Computed values

Hf2SiN4 in Cc by MACE-MPA-0 (machine-learned potential) -> arithmetic mean of the Voigt and Reuss shear moduli 77.92 GPa, E_Hill 199.1 GPa, polycrystalline Poisson's ratio ν (Hill average) 0.278, longitudinal wave speed cL in a polycrystal 5.316 km/s, transverse elastic wave velocity in the polycrystal 2.950 km/s, elastic Debye temperature θD 431.1 K
Ag7Cu5Sn3Sb in Pmm2 by SevenNet-l3i5 (machine-learned potential) -> bulk modulus B0 85 GPa
FePt2Ni3 in P4/mmm, +2% equibiaxial strain in (001) by GGA-PBEsol -> V/N 12.4 Å³ per atom
TiHfCN in P4/mmm, -2% equibiaxial strain in (001) by PET-MAD-S 1.6 (machine-learned potential) -> lowest q = 0 optical phonon frequency ν_opt (minus sign if imaginary) 200.5 cm-1
HfSnO4 in R-3m by r²SCAN -> electron effective mass 0.38 mₑ
NbSnS4, nanosheet, +1.5% in-plane uniaxial strain perpendicular to the shortest lattice vector by LDA -> theoretical E_gap 0.00 eV
CuPt-ordered Ga2PAs, +2% equibiaxial strain in (0001) by GGA-PBEsol -> strain-induced change in total energy 8.636 meV per atom, average in-plane stress (tensile positive) 3.265 GPa
SnSi11 in Cm, keeping the GeSi11 lattice by GGA-PBEsol -> electronic density of states near the Fermi level (within about 0.4 eV) 0.064 states/eV per atom
Ga3AlN4 in Pmm2 by GGA-PBEsol -> electron effective mass 0.20 mₑ
Zr4GeSb7 in Pm by r²SCAN -> unit-cell parameter a 7.333 Å, cell parameter along the b axis 3.986 Å, cell length c 9.662 Å, calculated density 7.585 g cm⁻³, average nearest-neighbor distance 2.944 Å, lattice angle β of the conventional cell 90.43 degrees
orthorhombic ZnSiN2, at a pressure of 5 GPa by LDA -> enthalpy with the R3m phase taken as zero -322.3 meV per atom
VIn3O6 in R3 by PET-OMat-S (machine-learned potential) -> c44 57.94 GPa, polycrystalline Poisson's ratio ν (Hill average) 0.336, longitudinal wave speed cL in a polycrystal 6.073 km/s, transverse elastic wave velocity in the polycrystal 3.018 km/s, elastic Debye temperature θD 433.2 K